According to mBEEF, Zn replacing In (site 1 of 4) in triclinic In4GaP2Sb3 (P1, triclinic) (1 of 16 replaced) has a computed E_LUMO − E_HOMO of 0.000 eV. At the HISS level, O replacing F (5-fold site) in tetragonal Fr4TlF5 (I4, tetragonal) (1 of 15 replaced) shows a computed E_LUMO − E_HOMO of 3.174 eV, a total spin moment ms of the cell of 1 μB and a largest on-site spin moment of 0.636 μB. According to TM, P replacing S in rhombohedral GdTlS2 (R-3m, rhombohedral) (P doping level: 25%) has a computed E_LUMO − E_HOMO of 0.000 eV. At the LDA level, Ta replacing Cu in 2H delafossite CuAlO2 (Ta doping level: 25%) shows a computed E_LUMO − E_HOMO of 0.000 eV. According to GGA-PBEsol, Mg replacing Zn in tetragonal CdHg2ZnTe4 (P-42m, tetragonal) (1 of 4 replaced) has a computed E_LUMO − E_HOMO of 0.058 eV. At the r2SCANh level, a neutral Br vacancy defect (5-fold site) in orthorhombic RbCu2Br3 (Cmcm, orthorhombic) (24-atom simulation cell) shows a computed E_LUMO − E_HOMO of 1.083 eV, a total spin moment ms of the cell of 1 μB and a largest on-site spin moment of 0.124 μB. At the HSE06 level, rhombohedral CuGaSi2O6 (R3, rhombohedral) shows a computed E_LUMO − E_HOMO of 2.435 eV. At the LDA level, monoclinic Sn3Ge3Se5Te (Cm, monoclinic) shows a computed E_LUMO − E_HOMO of 0.190 eV. According to GGA-PBEsol, monoclinic In2Ga3As4Sb (Cm, monoclinic) has a computed E_LUMO − E_HOMO of 0.000 eV. According to M08-HX, a neutral S-on-Ag antisite defect in monoclinic KMgAgS2 (P2/c, monoclinic) (40-atom simulation cell) has a computed E_LUMO − E_HOMO of 3.326 eV, a total spin moment ms of the cell of 1 μB and a largest on-site spin moment of 0.324 μB. According to mTASK, a neutral S-on-Si antisite in Li2RaSiS4 (I-42m) (32-atom cell) has a computed E_LUMO − E_HOMO of 1.620 eV. At the vdW-DF2 level, Cu substituting for Pb in beta-PbO2 (P42/mnm) (1 in 8) shows a computed E_LUMO − E_HOMO of 0.000 eV. According to PBE0, a neutral Ti-on-Mg antisite defect in tetragonal MgAg2TiSe4 (I-4, tetragonal) (32-atom simulation cell) has a computed E_LUMO − E_HOMO of 1.575 eV, a total spin moment ms of the cell of 2 μB and a largest on-site spin moment of 1.530 μB. According to GGA-PBEsol, a neutral In vacancy defect (site 1 of 4) in monoclinic ordered In2S1.5Se1.5 (Cm, monoclinic) (30-atom simulation cell) has a computed E_LUMO − E_HOMO of 0.177 eV. According to HSE06, Ge replacing Ga (site 1 of 2) in trigonal Ga2Al4P3As3 (P3m1, trigonal) (1 of 8 replaced) has a computed E_LUMO − E_HOMO of 0.000 eV. According to LDA, B replacing Ge (site 3 of 4) in a sheet of ordered GeS0.25Se0.75 (1 of 16 replaced) has a computed E_LUMO − E_HOMO of 0.000 eV. At the HSE06 level, a neutral Se vacancy defect (site 4 of 4) in monoclinic Mg4CdZnSe6 (P2/m, monoclinic) (24-atom simulation cell) shows a computed E_LUMO − E_HOMO of 0.000 eV. According to GGA-PBEsol, Cd replacing Ga in tetragonal AgGaSe2 (P-4m2, tetragonal) (1 of 8 replaced) has a computed E_LUMO − E_HOMO of 0.000 eV. According to GFN1-xTB (tight binding), Sb replacing Ge (next to 4 Si) in tetragonal ordered Si0.5Ge0.5 (P-4m2, tetragonal) (1 of 32 replaced) has a computed E_LUMO − E_HOMO of 0.000 eV. At the HSE06 level, Cu substituting for Zn in LiNbO3-type ZnGeO3 (R3c) (1 in 8) shows a computed E_LUMO − E_HOMO of 3.173 eV, a total spin moment ms of the cell of 1 μB and a largest on-site spin moment of 0.794 μB. According to HSE06, a neutral O vacancy (3-fold site) in BiTaO4 (Pnc2) (24-atom cell) has a computed E_LUMO − E_HOMO of 2.115 eV. According to HSE06+D3(BJ), a neutral Sn vacancy defect (site 2 of 2) in trigonal ZrTiSn2Se8 (P3m1, trigonal) (48-atom simulation cell) (remark: doubtful: the moment doesn't fit the electron count, so bands are partly filled on this k-mesh) has a computed E_LUMO − E_HOMO of 0.000 eV, a total spin moment ms of the cell of 1.5 μB and a largest on-site spin moment of 0.453 μB. At the HLE16 level, a neutral Te-on-Ge antisite defect (site 2 of 3) in monoclinic ordered Sn0.25Ge0.75Te (Pm, monoclinic) (32-atom simulation cell) shows a computed E_LUMO − E_HOMO of 0.000 eV. According to GGA-PBEsol, Zn replacing Ga in half-Heusler LiGaSi (1 of 16 replaced) has a computed E_LUMO − E_HOMO of 0.000 eV. At the HISS level, Nb substituting for Ge in pyrite-type GeN2 (Pa-3) (1 in 16) shows a computed E_LUMO − E_HOMO of 2.438 eV, a total spin moment ms of the cell of 1 μB and a largest on-site spin moment of 0.580 μB. According to GGA-PBEsol, a neutral Ge interstitial in Ge5C (P-3m1) (36-atom cell) has a computed E_LUMO − E_HOMO of 0.000 eV. According to HSE06, a neutral Fe vacancy in Fe3Sn7 (Im-3m) (40-atom cell) has a computed E_LUMO − E_HOMO of 0.000 eV. At the PBEsol0 level, Be substituting for Sn in ilmenite CdSnO3 (R-3) (1 in 8) shows a computed E_LUMO − E_HOMO of 1.717 eV, a total spin moment ms of the cell of 2 μB and a largest on-site spin moment of 0.597 μB. At the HSE06 level, Ag substituting for Mn (next to 4 Co and 4 Mn) in Mn2CoAl (F-43m) (1 in 16) shows a computed E_LUMO − E_HOMO of 0.000 eV. According to HISS, Cu2CdSnTe4 (I-42m) has a computed E_LUMO − E_HOMO of 0.974 eV. According to HSE06, Sn replacing Ga (site 2 of 5) in triclinic In2Ga5As2Sb5 (P1, triclinic) (1 of 10 replaced) has a computed E_LUMO − E_HOMO of 0.000 eV. At the LDA level, neutral O at an interstitial site in 2H-VSe2 (P63/mmc, hexagonal) (24-atom simulation cell) (remark: doubtful: the moment doesn't fit the electron count, so bands are partly filled on this k-mesh) shows a computed E_LUMO − E_HOMO of 0.000 eV.